## IGZO (#10), defect pair of a Ga-site vacancy and a Zn-on-Ga antisite, cation-ordered cell, M = 2 μB at charge 0, M = 1 μB at charge -1
HISS results
remark: such values missed their lab check
vertical emission energy if radiative (electron capture at charge 0): 0.09 eV
vertical photoionization energy (electron release from charge -1): 3.72 eV
vertical emission energy if radiative (hole capture at charge -1): 0.32 eV
vertical photoionization energy (hole release from charge 0): 3.95 eV

## a free-standing (101) film of 8 cation layers cut from polar orthorhombic (Pca21) ZrO2, polar axis c, with 3 × (O replaced by NH) on each face per 37 Å² cell
LDA on r2SCAN+rVV10 geometries results
remark: not checked against measurements; includes the effect of the field from its faces' net charge; it may have no barrier to the lower form; only metastable
excess energy per surface area (mean of both faces, relative to the crystal and free NH3 and H2O at 0 K): 3.205 J/m²
energy relative to the bulk monoclinic (P21/c) phase and free NH3 and H2O at 0 K: 967.3 meV per cation

## GaF₃(01-12) at its fivefold site, ligand transfer F* + GeCl4 → Cl* + GeFCl3, which hands Cl to a top Ga atom (originally bonded to 5 F), 2.01 nm² supercell
r2SCAN+rVV10 results
remark: this method missed its lab check on barriers; a more strongly bound state lies off this path; the ligand ends on another atom
overall barrier (largest rise from any state to a later one, desorption included): 0.69 eV

## pre-reaction complex of the gas-phase ligand exchange Hf(C₂H₅)₂F₂ + Zn(C₂H₅)₂ → Hf(C₂H₅)₃F + Zn(C₂H₅)F, total electron spin 0
ωB97M-V//ωB97X-D3(BJ) results
remark: not checked against measurements
enthalpy at 298 K relative to the separated reactants: -27.7 kJ/mol

## CH₃OH* → CH₃O* + H* on Ir(211) precovered with 1.6 hfac nm⁻², 1.82 nm² cell, hfac: hexafluoroacetylacetonate
harmonic transition-state theory on optB88-vdW//rev-vdW-DF2 results
remark: the same calculation in rev-vdW-DF2 missed its lab check on clean surfaces' barriers; any barrier to entering the layer is left out
log10 of the reaction probability per collision from the gas (300 °C, if the layer doesn't block it): 0.0

## (101)-oriented alpha-cristobalite SiO₂ with 4.9 Q3 Si-OH surface sites per nm², band of the antisymmetric C-H stretch of CH3 bonded to C (2 modes per cell) at the reacting site after the step O-SiMe3* + ZnEt2 → O-ZnEt* + SiMe3Et (earlier: SiMe3(NMe2) binds at O-H and loses NMe2 as HNMe2), 1.6 nm² surface cell
r2SCAN+rVV10 results
remark: the product may have lower forms
mean length of the stretching bonds: 1.094 Å
Cartesian force constant between the bond's two atoms (along the bond): 29.5 eV/Å²

## fifth transition state in the aqueous cleavage of the Si-N bond of Si(NH2)3-N(CH3)SiH3 (a cluster model of SiCN) by HF with H3O⁺, 3 further explicit waters, etchant at 1 mol/L, its parts already together, associative path; at this point: H transfer
ωB97M-V/SMD//B3LYP-D4 results
Si-N Wiberg bond order (bond to the leaving group): 0.54
intrinsic atomic orbital charge on the leaving N: -0.86 e

## one O atom on free-standing graphene with a divacancy whose 4 rim atoms each carry one H
r2SCAN+rVV10 results
remark: barely checked against measurements; a lower state that displaces an atom of the sheet isn't counted
binding energy (at its deepest site, against the free atom, positive if bound): 2.76 eV
energy relative to ½ O2 (at its deepest site): 0.05 eV
energy relative to an adatom on the pristine sheet (at its deepest site): -0.97 eV

## interstitial H near the interface of SiO2 on relaxed Si0.25Ge0.75(001), 0.4 Å into the Si0.25Ge0.75 from interface 1, bonded to 2 Si at charge +1, bonded to 1 Si at charge -1, Fermi level at the VBM of Si0.25Ge0.75, against H2 molecules
r²SCAN results
remark: one site in one model; its rebonding leaves an atom further out short of a bond; not checked against measurements
formation energy (charge -1): 1.39 eV

## single cobalt adatom on Ta(110) whose surface layer is a quarter Ir
r2SCAN+rVV10 results
remark: this method missed its lab check on metal adatoms; the added element's arrangement is assumed
adsorption energy from the free atom (negative if bound): -4.476 eV

## bare NiSi(010), in the setting Pnma, whose b is the shortest axis, O atom (bonded to C; one of 5 alike) of intact adsorbed Cr(CO)6, coverage 0.89 per nm²
RPBE ΔSCF on r2SCAN+rVV10 geometries results
remark: not checked against measurements; the thin slab distorts; the surface is metastable, as it has a lower form; at best metastable, as a reacted form is lower
core-level O 1s binding-energy shift (relative to O bonded to C in gaseous Cr(CO)6, after adding the adsorbate-free surface's work function): -2.40 eV

## gaseous WCl5(thf)⁻, triplet, anion of: pentachloro(tetrahydrofuran)tungsten
ωB97X-D3(BJ) results
Hirshfeld charge on the W atom: 0.35 e
least positive Hirshfeld charge on one Cl atom: -0.33 e
most positive Hirshfeld charge on one Cl atom: -0.23 e
Hirshfeld charge on the tetrahydrofuran ligand: 0.12 e
Hirshfeld spin population on the W atom: 1.56
lowest Hirshfeld spin population on one Cl atom: 0.06

## bare AlN(10-10), C atom (in C9H17HfN2; bonded to 3 H and N; 2.7 Å above the adsorbate-free surface's top heavy atom; one of 2 alike) of reacted HfCp(NMe2)3 (split into C9H17HfN2 (on Al and N) and C2H6N (on Al)), coverage 0.59 per nm²
PBEsol ΔSCF on r2SCAN+rVV10 geometries results
remark: its lab check passed, but had no case like this; other products may be lower
core-level C 1s binding energy (from the vacuum level of the adsorbate-free surface, calibrated to one measured line): 290.35 eV

## reaction MoHCp(CO)3* → MoCp(CO)3* + H* on Mo(110) precovered with 11.4 O per nm², supercell area of 1.75 nm²
harmonic transition-state theory on RPBE//rev-vdW-DF2 results
remark: a bond is so stretched that an adsorbate may be little more than its pieces; it may split as it lands; the layer has a lower arrangement that the search missed; may be too fast, as any rise to the separated fragments isn't counted
log10 of the forward rate constant in s⁻¹ (200 °C): 5.3
log10 of the forward rate constant in s⁻¹ (300 °C): 6.6
log10 of the forward rate constant in s⁻¹ (400 °C): 7.6

## wurtzite ZnO (P63mc), In on Zn's site next to a vacancy of Zn, net spin 1 μB at charge 0 and 0 μB at charge -1
DD-r2SCAN results
remark: the carrier changes its orbital on the way; such barriers missed their lab check, and real ones can be far lower
classical capture barrier from the configuration-coordinate curves (electron capture at charge 0): 0.24 eV
Marcus capture barrier (electron capture at charge 0): 0.39 eV
Marcus capture barrier (hole capture at charge -1): 0.06 eV

## amorphous GeSe₂ network, one HF molecule, diffusion bottleneck in a single cell, its center 2.07 Å from the closest atom of the guest-free glass, closest contact d(H–Se) = 2.05 Å
rev-vdW-DF2 on r2SCAN+rVV10 geometries results
remark: not checked against measurements; a learned potential made the glass; a lower path may be missing
barrier to permeation (highest point of the easiest path through the glass, relative to the free gas): 0.10 eV
barrier to diffusion (highest point of the easiest path through the glass, relative to the lowest site): 0.52 eV

## rock-salt magnesium oxide, defect pair of Ti incorporated on the Mg sublattice and F incorporated on the O sublattice, charge +1, spin 1, about C4v symmetry, nucleus: O with 6 Mg at 2.09 to 2.11 Å, 4.69 Å from the atom with the most spin, mean of 4 alike
PBEsol on HSE06 geometries results
isotropic ¹⁷O hyperfine coupling a: -0.44 MHz
axial ¹⁷O hyperfine coupling b (A∥ = a + 2b): -0.13 MHz
quadrupole coupling eQVzz/h of ¹⁷O: 0.10 MHz
net spin on the atom (in its Voronoi cell): 0.001 electrons

## gaseous LaCl3(CO)⁺, doublet, cation of: carbonyltrichlorolanthanum
ωB97X-D3(BJ) results
shortest La-Cl distance (center to ligand): 2.506 Å
longest La-Cl distance (center to ligand): 2.691 Å
La-C distance: 2.854 Å
smallest C-La-Cl angle: 77 degrees
largest C-La-Cl angle: 135 degrees
smallest Cl-La-Cl angle: 58 degrees

## barium and tantalum co-doped tetragonal-phase ZrO₂ (P42/nmc), at 3.12% and 6.25% of cation sites, respectively, cell and ions relaxed to zero stress, single Zr₂₉Ta₂BaO₆₄ SQS cell
HSE06 on r2SCAN+rVV10 geometries results
remark: not checked against measurements
highest filled level relative to the polar Pca21 phase's (aligned at the anions): -0.21 eV
lowest empty level relative to the polar Pca21 phase's (aligned at the anions): 0.14 eV

## Si DB (Si_3 back-bonded) near SiO₂/Si₀.₇₅Ge₀.₂₅(001), with Si₀.₇₅Ge₀.₂₅ strained to Si, 0.8 Å into the Si0.75Ge0.25 from interface 2, total charge 0, reaction: Si-H + NH3 → Si-NH2 + H2
HSE results
remark: one path at one site in one model; not checked against measurements
forward barrier: 1.00 eV
reverse barrier: 0.91 eV
reaction energy (final less initial state): 0.09 eV

## fluorinated monoclinic HfO2(-111), with 18.3 F per nm², surface Hf atom (bonded to 3 O and 4 F, and to F of the adsorbate; 2.1 Å below the adsorbate-free surface's top heavy atom) beside intact adsorbed HF, coverage 0.76 per nm²
PBEsol ΔSCF on r2SCAN+rVV10 geometries results
remark: its lab check passed, but had no case like this; the surface is metastable, as it has a lower form; a bond of the surface opens; less sure for a transition metal in a compound
core-level Hf 4f7/2 binding-energy shift (relative to the substrate's own line): 1.05 eV

## amorphous ternary oxide containing indium and gallium in a mole ratio of 1 to 2, O atom (bonded to 1 In and 2 Ga; 2.81 Å from the defect) at an O vacancy holding two H (charge +2; as one H on metal and a hydroxyl; the missing O was bonded to 3 Ga; nearest metals Ga at 2.0 Å, Ga at 2.1 Å, Ga at 2.3 Å, Ga at 2.8 Å and Ga at 3.1 Å)
r²SCAN results
remark: not checked against measurements; a learned potential made the glass; without the cell's charged background, about 0.2 eV higher per unit of positive charge; with the core hole its sign may differ
initial-state O 1s binding-energy shift (relative to its element's mean in the defect-free film): 0.47 eV
initial-state O 1s binding-energy shift (relative to the same atom without the defect): 0.10 eV

## wurtzite GaN (P63mc), Li on Ga's site next to P on N's site, in its lowest form at each charge
r²SCAN results
remark: not checked against measurements
relaxation volume (charge -1, Fermi level at the valence band top): 11.6 Å³
relaxation volume (charge -1, Fermi level at the conduction band bottom): 5.9 Å³
slope of the formation energy with tensile biaxial strain in the (001) plane (charge -1, Fermi level at the valence band top): -288 meV/%
slope of the formation energy with tensile strain under uniaxial stress along [100] (charge -1, Fermi level at the valence band top): -97 meV/%

## amorphous 5:1:6 indium-gallium-zinc oxide, O atom (bonded to 1 In and 3 Zn at 1.94 to 2.13 Å), sample 7, generated by quenching, no defect introduced
r2SCAN with semicore states results
remark: such values missed their lab check; a learned potential made the glass
quadrupole coupling C_Q of ¹⁷O: -1.22 MHz

## ordered Mg₀.₇₅Cd₀.₂₅Te (#215), interstitial Cr atom, ordered compound, μ_i set to the pure elements
r2SCAN+rVV10 with HSE06 band edges results
remark: a lower state may be missing; not checked against measurements
formation energy with Fermi level in mid gap: 1.24 eV
most stable charge with Fermi level in mid gap: 1 e

## the reaction Rh(cod)(Cp)* → Rh(cod)* + (Cp)* on Rh(111) precovered with 7.6 CO per nm², 1.57 nm² cell, cod: 1,5-cyclooctadiene
harmonic transition-state theory on optB88-vdW//rev-vdW-DF2 results
remark: the same calculation in rev-vdW-DF2 missed its lab check on clean surfaces' barriers; the path may rise further; any barrier to entering the layer is left out; only an estimate, as no saddle converged; may be too fast, as any rise to the separated fragments isn't counted
log10 of the reaction probability per collision from the gas (300 °C, if the layer doesn't block it): 0.0

## beta-gallium oxide, Pb incorporated on the Ga sublattice, defect with net charge +1 on a six-coordinate (octahedral) Ga site
HSE results
distance from Pb to O (the 3 nearest O): 2.09 Å
stretching force constant between Pb and O (the 3 nearest O): 10.9 eV/Å²
distance from Pb to O (the 4th nearest O): 2.15 Å
stretching force constant between Pb and O (the 4th nearest O): 7.7 eV/Å²
distance from Pb to O (the 5th to 6th nearest O): 2.19 Å
stretching force constant between Pb and O (the 5th to 6th nearest O): 5.9 eV/Å²

## reaction Ni(iPr-amd)* + H* → Ni* + HiPr-amd* on Al-terminated NiAl(100), HiPr-amd: N,N'-diisopropylacetamidine, iPr-amd: N,N'-diisopropylacetamidinate
optB88-vdW//rev-vdW-DF2 results
remark: the same calculation in rev-vdW-DF2 missed its lab check
activation barrier from the separately adsorbed reactants: 1.46 eV

## α-alumina, defect pair of Si incorporated on the Al sublattice and Ge incorporated on the Al sublattice, charge +1, spin 1/2, about C1 symmetry, nucleus: O with 3 Al at 1.85 to 1.95 Å and 1 Ge at 2.14 Å, 2.14 Å from the atom with the most spin
HSE results
remark: this charge is never the stable one
isotropic ¹⁷O hyperfine coupling a: -64.1 MHz
axial ¹⁷O hyperfine coupling b (A∥ = a + 2b): -11.8 MHz
quadrupole coupling eQVzz/h of ¹⁷O: 2.20 MHz
field-gradient asymmetry η: 0.55
net spin on the atom (in its Voronoi cell): 0.072 electrons
net s spin on the atom (in its PAW sphere): 0.007 electrons

## an O vacancy with added 2 F near the interface of Al2O3 on GaN(0001), 1.1 Å into the amorphous Al2O3 from interface 2, the N face, (000-1), of GaN against Al2O3
r²SCAN results
remark: one site in one model; the defect moves or rebonds away from this site; not checked against measurements
binding energy (positive if bound) relative to 2 separate atoms of interstitial F 5.2 Å into the amorphous Al2O3 (Fermi level at mid-gap of GaN): 2.68 eV
binding energy (positive if bound) relative to 2 separate atoms of interstitial F 5.2 Å into the amorphous Al2O3 (Fermi level at the CBM of GaN): 0.32 eV

## beta-silicon nitride, Rh incorporated on the Si sublattice, charge -1, spin 1, about C1 symmetry, nucleus: Rh with 4 N at 1.91 to 2.05 Å, part of the defect and with the most spin
DD-PBE0 on HSE06 geometries results
remark: transition-metal guests' couplings missed their lab check; the orbital term is left out, and may be large
isotropic ¹⁰³Rh hyperfine coupling a: 38.7 MHz
axial ¹⁰³Rh hyperfine coupling b (A∥ = a + 2b): 17.7 MHz

## chlorinated rutile TiO2(110), with 2.6 terminal Cl and 2.6 bridging Cl per nm², O atom (bonded to H and C, and to Ti of the surface; donating an H bond to Cl) of intact adsorbed EtOH, at a coverage of 0.87/nm²
r2SCAN+rVV10 results
bond length O-H: 0.98 Å
bond length O-C: 1.45 Å
bond length O-Ti (to the surface): 2.07 Å
hydrogen-bond length from H to its acceptor (donated to Cl): 2.10 Å
height above the adsorbate-free surface's top heavy atom: -0.5 Å